First-principles data

Mg3Rh2Cu (space group P4/mmm), (110) surface, 8.9 Å film; GGA-PBEsol; calculated VBM–CBM gap: 0.00 eV
In3GaPSb3 (space group R3m), Se substituting for P, 1 in 4; r2SCAN+SOC; DOS near EF (about ±0.4 eV): 0.123 states/eV per atom